r²SCAN predicts that ScHF2 (space group P4/mmm, tetragonal) (remark: doubtful) has an electron effective mass m* of 1.96 m₀. WC gives In2Al4P3As3 (space group Cm, monoclinic) (remark: doubtful) an electron effective mass m* of 0.33 m₀. LDA predicts that Ga2AlPAs2 (space group P3m1, trigonal) ((11-20) biaxial strain, ε = -1.5%) has an electron effective mass m* of 0.36 m₀. LDA predicts that GaBP2 (space group R3m, rhombohedral) (remark: doubtful: the gap is so narrow that the bands may be inverted) has an electron effective mass m* of 0.31 m₀. AM05 predicts that chalcopyrite ZnGeP2 (space group I-42d) has an electron effective mass m* of 0.35 m₀. WC gives Na5Cl4I (space group P4/mmm, tetragonal) an electron effective mass m* of 0.37 m₀. PBEsol gives calcium metaniobate (space group P42/mnm, tetragonal) ((001) biaxial strain, ε = -2.4%) an electron effective mass m* of 1.17 m₀. PBE predicts that sodium lanthanum titanate (space group Amm2, orthorhombic) has an electron effective mass m* of 0.85 m₀. r²SCAN predicts that Ga2AlSbAs2 (space group Pm) has an electron effective mass m* of 0.07 m₀. optB88-vdW gives Ca2H2ClBr (space group P4mm, tetragonal) (remark: doubtful) an electron effective mass m* of 0.76 m₀. optB88-vdW gives ScGaGeSiO7 (space group P1, triclinic) ((001) biaxial strain, ε = -3%) an electron effective mass m* of 0.48 m₀. LDA gives CdZnSn2O6 (space group R3) (-2.4% biaxial strain in the (0001) plane) an electron effective mass m* of 0.17 m₀.